Calculated properties

r2SCAN shifted to the HSE06 gap gives K2Pb(CO3)2 [R-3m] a long-wavelength refractive index of 1.72, a high-frequency relative permittivity of 2.96, a RI at 589 nm of 1.75, a long-wavelength birefringence of 0.150, a birefringence Δn at 589 nm of 0.168 and an Abbe number Vd of 31.